{"formula": "Hf0.5Zr0.5O2:Er (6.25 cat%) in the monoclinic P21/c phase with compensating V_O on 1.56% of sites", "case": "Hf15Zr15Er2O63 SQS supercell, one configuration, matched to the polar phase's (111) plane at +2% biaxial strain, own lowest-energy orientation", "xc": "HSE06 on r2SCAN+rVV10 geometries", "remark": "not checked against measurements; 4f levels left out", "highest occupied electronic level measured from that of the polar Pca2_1 film, with energies lined up at the anions [eV]": -0.17, "conduction band minimum relative to that of the polar Pca21 film (aligned at the anions) [eV]": 0.10}
{"formula": "AlH(CH3)2* → Al(CH3)2* + H* step on Al-terminated Al3Ti(110) at a CH3CH(CH3)O precoverage of 3.6 nm⁻²", "case": "1.4 nm² of surface per periodic cell", "xc": "optB88-vdW//rev-vdW-DF2", "remark": "the same calculation in rev-vdW-DF2 missed its lab check on clean surfaces' barriers; the layer rearranges into a higher form than its reference, and a lower one may exist; an adsorbed state may be short-lived; the barrier may be too low, as DFT didn't follow the whole path", "intrinsic activation energy of the surface step, from the adsorbed reactant [eV]": 0.92, "reverse E_a relative to isolated adsorbed products [eV]": 1.53}
{"formula": "AlN in the NaCl (B1) structure containing 25% beryllium and 25% zirconium on the metal sites", "case": "stress-free, Al24Be12Zr12N48 SQS supercell, one configuration", "xc": "r2SCAN+rVV10", "effective coordination number (ECN) of Al": 5.5, "average bond length of Al [Å]": 2.037, "effective coordination number (ECN) of Zr": 5.5, "average bond length of Zr [Å]": 2.163, "effective coordination number (ECN) of Be": 3.0, "average bond length of Be [Å]": 1.706}
{"formula": "aqueous cleavage of the Si-H bond of Si(OH)3-H by F⁻ with NH4⁺", "case": "reactants plus 3 explicit H2O, preformed etchant complex conc. 1 M, associative mechanism", "xc": "B3LYP-D4/C-PCM", "remark": "this method missed its lab check", "free energy difference at 25 °C between the two points that fix the ωB97M-V barrier (upper minus lower) [kJ/mol]": 89.4}
{"formula": "4H-carborundum", "case": "F_C–Sc_Si center, 4H polytype, charge +1, spin 1/2, on the hexagonal site of C and the quasi-cubic site of Si, about Cs symmetry, nucleus: Sc with 4 C at 2.08 to 2.94 Å and 1 F at 2.12 Å, part of the defect, 3.0 Å from the atom with the most spin", "xc": "PBEsol on HSE06 geometries", "remark": "not checked against measurements", "e²qQ/h of ⁴⁵Sc [MHz]": -15.8}
{"formula": "amorphous In-Zn-O with In:Zn = 1:3", "case": "Zn atom (neighbours O at 1.93 and 1.93 Å; H at 1.66 Å; nearest metal Zn at 2.58 Å; 1.64 Å from the defect) at an O vacancy holding one H (charge 0; as H on metal; the missing O was bonded to 1 In and 3 Zn; nearest metals Zn at 1.6 Å, In at 2.1 Å, Zn at 2.1 Å, Zn at 2.1 Å and Zn at 3.1 Å)", "xc": "LAK on r2SCAN geometries", "remark": "not checked against measurements; a learned potential made the glass; it may ionize in a larger cell; the isotropic part lacks core polarization; this form is never the stable one in HSE06", "⁶⁷Zn Fermi contact coupling constant [MHz]": 110, "smallest-magnitude ⁶⁷Zn A-tensor principal component [MHz]": 99.0, "intermediate-magnitude principal value of the ⁶⁷Zn hyperfine tensor [MHz]": 102, "largest-magnitude principal component of the zinc-67 hyperfine interaction [MHz]": 128}
{"formula": "SiF3CH3* on TiSi2(131) (C54 phase, Si/Ti termination, cell with a < b < c)", "xc": "detailed balance with unit sticking on rev-vdW-DF2", "remark": "this method missed its lab check on binding energies", "log10(k_des/s⁻¹) at 200 °C": 8.3, "log10(k_des/s⁻¹) at 300 °C": 9.5, "log10(k_des/s⁻¹) at 400 °C": 10.4}
{"formula": "α-quartz germanium(IV) oxide", "sg": "P3_121, #152", "case": "Ti_Ge, charge 0, atom: O with 1 Ge at 1.74 Å and 1 Ti at 1.81 Å, 1.8 Å from the defect", "xc": "HSE06 ΔSCF on r2SCAN geometries", "remark": "such values missed their lab check", "O 1s BE shift vs. pristine crystal [eV]": -0.66}
{"formula": "ditantalum carbide (Ta2C)", "sg": "P-3m1, #164", "case": "one N atom captured by the C monovacancy", "xc": "r2SCAN+rVV10 on rescaled r2SCAN geometries", "remark": "not checked against measurements", "base-10 logarithm of the number of vacancies per host atom needed to bind half of the nitrogen atoms at 100 °C": -44.1, "base-10 logarithm of the number of vacancies per host atom needed to bind half of the nitrogen atoms at 400 °C": -24.7, "base-10 logarithm of the number of vacancies per host atom needed to bind half of the nitrogen atoms at 800 °C": -15.7}
{"formula": "dissociation of cyclo[CH2CH2CHCHCH]* into CpH* and H* on the Ir(100) surface", "xc": "harmonic transition-state theory on RPBE//rev-vdW-DF2", "log10(k_1/s⁻¹), forward step, T = 200 °C": 11.7, "log10(k_1/s⁻¹), forward step, T = 300 °C": 12.0, "log10(k_1/s⁻¹), forward step, T = 400 °C": 12.2, "log10 of the reverse rate coefficient in s⁻¹ per surface site at 300 °C, for unit coverages of the reacting species": 5.2}
{"formula": "a shorted capacitor of wurtzite Al0.67Sc0.33N (0001) between Mo(110) electrodes", "case": "8 cation planes thick, ordered alloy with zigzag chains of the rarer cation, bcc Mo strained to fit the film, single domain, with Mg in place of all the outermost cations at its top interface, polarized toward the top interface", "xc": "PBEsol on r2SCAN+rVV10 geometries", "remark": "not checked against measurements; an interface reacted", "shift in the top-electrode electron injection barrier, referenced to the stoichiometric interface [eV]": -0.39}
{"formula": "β-Si3N4(0001) functionalized with NH2 at 6.0/nm² and NH at 6.0/nm²", "case": "band of the N-H stretch of weakly hydrogen-bonded NH2 bonded to Hf and Si (mixed with the antisymmetric N-H stretch of hydrogen-bonded NH2 bonded to Hf and Si; the higher in wavenumber of 2 such; one mode per cell) at the reacting site after the step N-H* + HfI4 → N-HfI3* + HI, cell covering 1.5 square nanometres", "xc": "r2SCAN+rVV10", "remark": "not checked against measurements; the product may have lower forms", "infrared band strength per cell for out-of-plane polarisation [km/mol]": 34}
{"formula": "the reaction Co(acac)2* + H* → Co(acac)* + Hacac* on Co/Si-terminated CoSi2(110)", "case": "Hacac: acetylacetone (enol), acac: acetylacetonate", "xc": "RPBE//rev-vdW-DF2", "remark": "a lower path, on which other bonds change too, may exist; only an estimate, as no saddle converged", "E_a relative to separately adsorbed reactants [eV]": 1.92}
{"formula": "ordered Mg0.75Cd0.25Te", "sg": "P-43m, #215", "case": "Ru_Cd, ordered alloy", "xc": "HSE06 hybrid DFT", "shortest Ru–Te separation, defect charge +2 [Å]": 2.54, "magnitude of the Ru displacement from its lattice site for defect charge +2 [Å]": 0.01, "shortest Ru–Te separation, defect charge -1 [Å]": 2.74, "magnitude of the Ru displacement from its lattice site for defect charge -1 [Å]": 0.01}
{"formula": "Ge (Fd-3m) with Mg on 1.56% of the Ge sites (6.8×10²⁰ cm⁻³)", "case": "periodic array of neutral dopants, at the undoped r2SCAN lattice, no spin-orbit coupling, conduction band edge taken at L", "xc": "r2SCAN meta-GGA", "remark": "the same calculation in HSE06 missed its lab check", "increase in the optical gap ΔE_g,opt (undoped host, rigid bands, equal hole density) [eV]": 0.923, "optical m* (undoped host, RBA, same hole density p) [m₀]": 0.316, "bare plasma energy for the same number of holes in the rigid bands of the undoped host [eV]": 2.44}
{"formula": "elemental silicon (Si)", "case": "Se_Si–Sn_Si center, ground-state configuration in each charge state", "xc": "HSE06 hybrid DFT", "relaxation volume in charge state 0 [Å^3]": 14.7, "dE_f/dε for biaxial strain in the (001) plane, tension positive, q = 0 [meV/%]": -113, "strain sensitivity of the defect formation energy under [110] uniaxial tensile stress, signed minimum over orientations (q = 0) [meV/%]": -70, "dE_f/dε for uniaxial stress ∥ [110] (ε > 0 in tension, q = 0, max. over orientations) [meV/%]": -36}
{"formula": "V_N + O near the SiO2/GaN(1-100) interface", "case": "0.5 Å from interface 1 on the GaN side", "xc": "HISS", "remark": "one site in one model; the same calculation in HSE06 missed its lab check", "defect transition level (+1/-1) above E_V of GaN [eV]": 3.36}
{"formula": "gaseous SnH3(NCO)", "case": "name: trihydrido(isocyanato)tin", "xc": "binary-encounter-Bethe (BEB) theory on G0W0 levels//ωB97X-D3(BJ)", "remark": "not checked against measurements", "12 eV total electron ionisation (EI) cross-section [Å²]": 0.176, "15 eV total electron ionisation (EI) cross-section [Å²]": 1.11, "20 eV total electron ionisation (EI) cross-section [Å²]": 3.30, "30 eV total electron ionisation (EI) cross-section [Å²]": 6.46, "50 eV total electron ionisation (EI) cross-section [Å²]": 8.98, "70 eV total electron ionisation (EI) cross-section [Å²]": 9.53}
{"formula": "zinc monoselenide (ZnSe)", "case": "Pb_Zn, charge 0, atom: Zn with 4 Se at 2.43 to 2.46 Å, 4.1 Å from the defect", "xc": "HSE06 ΔSCF on r2SCAN geometries", "remark": "such values missed their lab check, which had only other elements", "Zn 2p BE shift vs. pristine crystal [eV]": -0.01}
{"formula": "fluorinated monoclinic ZrO2(-111), with 18.0 F per nm²", "case": "reaction Zr(C2H5)* + F* + C2H6(g) → Zr(C2H5)2* + HF(g) at a top Zr atom (originally bonded to 6 F; already out on the surface, 6.4 Å from its lattice site), in a rebuilt form of the surface, 1.33 nm² cell", "xc": "HSE06-D3(BJ)//r2SCAN+rVV10", "remark": "not checked against measurements; includes a rearrangement of the surface; the surface has many rebuilt forms, and lower ones may exist; the surface is metastable, as it has a lower form", "ligand-uptake reaction energy [eV]": 2.36}
{"formula": "gas-phase proton-transfer reaction Zr(NH2)Cl3 + NH3 → Zr(NH2)2Cl2 + HCl", "xc": "transition-state theory with Eckart tunneling on CCSD(T)//ωB97X-D3(BJ)", "remark": "the same calculation in ωB97M-V missed its lab check on rates; a lower saddle may exist; its basis overbinds saddles with such heavy atoms, so the barrier is probably too low", "log10 rate constant (cm3 molecule-1 s-1, 100 °C, high-P limit)": -25.3, "log10 rate constant (cm3 molecule-1 s-1, 200 °C, high-P limit)": -22.8, "log10 rate constant (cm3 molecule-1 s-1, 300 °C, high-P limit)": -21.2, "log10 rate constant (cm3 molecule-1 s-1, 400 °C, high-P limit)": -20.0}
{"formula": "a shorted capacitor of monoclinic (P21/c) HfO2 (001) between Ir(110) electrodes", "case": "8 cation planes thick, clamped to the polar phase's lattice, twofold axis a along the polar phase's long axis, fcc Ir strained to fit the film, abrupt single-domain model", "xc": "RPBE on r2SCAN+rVV10 geometries", "remark": "not checked against measurements", "change in the capacitor's total energy on going from the polar film to this phase [meV per formula unit]": -88, "interface-and-field contribution to the energy relative to the polar capacitor [J/m²]": -0.11}
{"formula": "monolayer AlSe (GaSe type) on monolayer SnS2, antiparallel-stacked, AbC BaaB", "case": "bottom-up stacking notation, uppercase anions, strained into a commensurate 1×1 cell", "xc": "rev-vdW-DF2", "remark": "not checked against measurements; sensitive to the choice of valence shells", "energy relative to AbC AccA stacking [meV per unit cell]": 7.20, "interlayer gap Δz between the interfacial atomic planes [Å]": 3.117}
{"formula": "wurtzite GaN with P on 2.08% of the anion sites", "case": "stress-free, Ga48PN47 cell", "xc": "HSE06 hybrid DFT", "remark": "not checked against measurements", "a-axis length [Å]": 3.198, "c [Å]": 5.202}